[r²SCAN] MgZr12Al3 in P4/mmm: L* value = 80, CIE 1976 a* coordinate = -2, CIELAB b* = 2, metric chroma C*_ab = 3
[r²SCAN] Nb2RhCu in P4/mmm: L* value = 85, CIE 1976 a* coordinate = 2, CIELAB b* = 12, metric chroma C*_ab = 13
[r²SCAN] Pd2Pt2Cu in Immm: L* value = 87, CIE 1976 a* coordinate = 0.00, CIELAB b* = 5, metric chroma C*_ab = 5
[r²SCAN] Ag2Zn3Ga8 in Cmmm: L* value = 92, CIE 1976 a* coordinate = 1, CIELAB b* = 1, metric chroma C*_ab = 2
[r²SCAN] V2CrPd in P4/mmm: L* value = 79, CIE 1976 a* coordinate = -2, CIELAB b* = -1, metric chroma C*_ab = 2
[r²SCAN] Sr2Pd3Ga5 in Ibam: L* value = 83, CIE 1976 a* coordinate = 0.00, CIELAB b* = 10, metric chroma C*_ab = 10
[r²SCAN] Ti2NbAl3 in Cmmm: L* value = 76, CIE 1976 a* coordinate = 0.00, CIELAB b* = 1, metric chroma C*_ab = 1
[r²SCAN] Ag4AuZn4 in I4/mmm: L* value = 89, CIE 1976 a* coordinate = -1, CIELAB b* = 6, metric chroma C*_ab = 6